compound	symmetry	system	functional	remark	result
SnGe2	I4_1/amd	(001) facet, H-terminated 9.0 Å slab	r2SCAN	-	conduction band minimum below the vacuum level 4.00 eV
Ba2Ti13O22	Cmce	C atom occupying an O lattice site (C_O) (site 5 of 7), 1-in-44 replacement	BEEF-vdW	-	calculated HOMO-LUMO gap 0.000 eV
MnNi5P	P4/mmm	-	HSE06	-	electronic density of states near the Fermi level (within about 0.4 eV) 0.277 states/eV per atom; near-EF spin polarization -6.95 %; maximum site-projected spin moment 4.102 Bohr magnetons
Rh7Pd	Fm-3m	-	OFR2	-	electronic density of states near the Fermi level (within about 0.4 eV) 1.544 states/eV per atom
TiRh2Al3	P4/mmm	(110) facet, 8.3 Å slab	r2SCAN	-	calculated electronic band gap 0.00 eV
Hf2IrNi3Si4	P-4m2	-	r2SCAN+rVV10	-	electronic density of states near the Fermi level (within about 0.4 eV) 0.304 states/eV per atom
AgCuAl2Te4	I-42m	-	HSE06	-	calculated electronic band gap 1.47 eV
Nb3Mo3PtAl	R3	Pb atom occupying an Al lattice site (Pb_Al), 1-in-4 replacement	r2SCAN	-	ΔE_sub 1.82 eV
ScV3B8	P6/mmm	neutral vanadium on the Sc site, pure-element reservoirs, 48-atom supercell	PET-OMAD-S (machine-learned potential)	-	E_form 0.64 eV
In3NAsSb	Imm2	P substituting for N, 1 in 5	PBEsol	doubtful: it relaxed to a cell whose proportions differ from the given one's by over 8%	electronic density of states near the Fermi level (within about 0.4 eV) 0.216 states/eV per atom
L12 VPt3	-	Lu atom occupying a vanadium lattice site (Lu_V), 1-in-8 replacement	PBEsol	doubtful	net magnetic moment of the simulation cell (spin only) 8.115 Bohr magnetons
LaYBi2	R-3m	-	r2SCAN	-	electronic density of states near the Fermi level (within about 0.2 eV) 0.105 states/eV per atom
Ni2Pd2CuAg	P-1	-	r2SCAN	-	magnetization M 0.30 μB/atom
TaIr	I41/amd	-	HSE06	-	calculated electronic band gap 0.00 eV
TiCo2Al3	P4/mmm	(110) facet, 4.0 Å slab	PBEsol+DMFT	-	highest long-lived on-site d-electron moment in the paramagnetic (PM) phase 0.581 Bohr magnetons; largest instantaneous d-shell moment m_inst 1.730 Bohr magnetons; QP mass enhancement 1.881
CaAgF3	R3c	(11-20) surface, 8.9 Å film	HSE06	-	calculated smallest valence-to-conduction band gap at the same k-point 4.261 eV
TiCo2P2	P-3m1	-	PBEsol+SOC	-	calculated electronic band gap 0.00 eV
Al4AsSb3	P3m1	(11-20) facet, 6.4 Å slab	PBEsol	-	ionization potential 5.08 eV
SrW4O12	Im-3m	neutral C interstitial (C_i), pure-element reservoirs, 34-atom supercell	optB88-vdW	doubtful: it includes the strain energy of another functional's geometry	E_form 8.48 eV
Mg4ZnS3Se2	Cm	-	PET-OMAD-S (machine-learned potential)	-	Hill-averaged shear modulus GH 17.80 GPa; Hill-averaged Young's modulus 48.15 GPa; ω_max(Γ) of the simulation cell 361.2 cm^-1; Poisson's ratio (Voigt–Reuss–Hill average) 0.353; vL (polycrystal) 5.115 km/s; transverse acoustic velocity vT in polycrystalline form 2.440 km/s
FeIr6Ga5	C2/m	-	r2SCAN	-	electronic density of states near the Fermi level (within about 0.4 eV) 0.467 states/eV per atom; near-EF spin polarization -19.54 %; maximum site-projected spin moment 3.395 Bohr magnetons
Zr2Co3Si4	Cmce	(110) surface, 7.2 Å film	PBEsol	-	work function Φ 4.42 eV
CsCdTlCl6	P312	(11-20) facet, 10.2 Å slab	PBEsol	-	conduction band minimum below the vacuum level 5.21 eV
Al5PSb4	R3m	(11-20) facet, 8.5 Å slab	HSE06	-	ionization potential 5.42 eV